DFT results

## V2Ir2GeSi in Pm
r2SCAN results
VB1–VB2 splitting: 0.00 eV

## La2Ni5Cu5 in Pmmm
r2SCAN results
DOS at EF: 0.38 per eV per atom

## Ba2Pd3Ga2 in C2/m
r2SCAN results
small-sphere absorption in water over the 400–700 nm range: 21 μm²/μm³
small-sphere absorption in water over the 700–1350 nm range: 6.9 μm²/μm³

## Mg2Pb in Pnma
r2SCAN results
small-sphere absorption in water over the 400–700 nm range: 7.9 μm²/μm³
small-sphere absorption in water over the 700–1350 nm range: 2.4 μm²/μm³

## Sr4La2Bi3O2 in I4/mmm
r2SCAN+rVV10 results
cell volume per atom: 30.0 Å3/atom

## Sr2Ag4Sn3Bi in P-4m2
r2SCAN results
wavelength at the reflectance minimum: 520 nm
reflectivity at the bottom of the spectral dip: 32 %

## baddeleyite (ZrO2)
r2SCAN results
electron effective mass mn* (density of states): 2.9 m_0
effective density of states for electrons at T = 300 K: 1.2e+20 cm⁻³
E_CB2 − E_CB1: 0.26 eV
effective mass (holes): 2.5 m_0
mdh*: 4.0 m_0
effective density of states in the valence band at 300 K: 2e+20 cm⁻³

## Sc4InGeC2 in P-6m2
r2SCAN results
band center ε_4s − EF of occupied Ge states: -7.95 eV
electron occupation of the 4p subshell per germanium atom: 2.9
band center ε_4p − EF of occupied Ge states: -1.99 eV
electron occupation of the 2p subshell per carbon atom: 3.5
band center ε_2p − EF of occupied C states: -1.95 eV

## Ba5As2O2 in Ima2
r2SCAN+rVV10 results
electron occupation of the 2p subshell per oxygen atom: 5.3
occupied O 2p band center relative to the valence band maximum: -2.51 eV

## Ti2PdCu in P4/mmm
r2SCAN results
Fermi-level DOS projected onto Ti 3d orbitals (per eV per Ti atom): 1.08
Fermi-level DOS projected onto Pd 4d orbitals (per eV per Pd atom): 0.27
Fermi-level DOS projected onto Cu 3d orbitals (per eV per Cu atom): 0.16

## Nb2V4Ge3C3 in C2/c
r2SCAN results
Fermi-level DOS projected onto Nb 4d orbitals (per eV per Nb atom): 0.52
Fermi-level DOS projected onto V 3d orbitals (per eV per V atom): 1.01
Fermi-level DOS projected onto Ge 4s orbitals (per eV per Ge atom): 0.036
Fermi-level DOS projected onto Ge 4p orbitals (per eV per Ge atom): 0.21
Fermi-level DOS projected onto C 2p orbitals (per eV per C atom): 0.073

## CuReCl6 in C2/m
r2SCAN+rVV10 results
intraband plasma frequency: 0.66 eV
rms Fermi velocity ⟨v_F²⟩^(1/2): 1.32 ×10⁵ m/s
ρ·λ: 159 ×10⁻¹⁶ Ω m²
minimum unscreened plasma frequency: 0.43 eV
highest plasma frequency ωp in any direction: 0.91 eV
resistivity scaling figure of merit ρλ for the best axis: 91.1 ×10⁻¹⁶ Ω m²

## BaHgF6 in R-3m
r2SCAN results
electron effective mass mn* (density of states): 14 m_0
effective density of states for electrons at T = 300 K: 1.4e+21 cm⁻³
ΔE to next CB (same spin): 0.00 eV
effective mass (holes): 4.7 m_0
mdh*: 18 m_0
effective density of states in the valence band at 300 K: 2e+21 cm⁻³

## Li3CrO4 in P2_12_12_1
r2SCAN+U shifted to the HSE06 gap results
static refractive index n(0): 1.91
electronic dielectric constant: 3.65
refractive index at a wavelength of 589 nm: 2.08
zero-frequency electronic birefringence Δn(0): 0.029
optical birefringence at 589 nm: 0.091
direct absorption onset at α = 1 μm⁻¹: 2.44 eV

## La2In5Bi5 in C2/m
r2SCAN+rVV10 results
electric field gradient (EFG) Vzz at lanthanum nuclei: 3.12 ×10²¹ V/m²
La quadrupolar asymmetry parameter ηQ: 0.73
abs(CQ) for La: 15.6 MHz
highest ν_NQR(La): 3.14 MHz

## LaNi3AuGa in P2/m
r2SCAN results
abs(CQ) for Ga: 33.7 MHz
highest ν_NQR(Ga): 17.1 MHz